* Na2Te (sodium telluride) in Fm-3m, -2.4% biaxial strain in the (001) plane: PBE0@PBE calculated E_gap 3.6 eV